BiNiF6 [P312, #149]
functional: HSE06
calculated least direct gap: 1.37 eV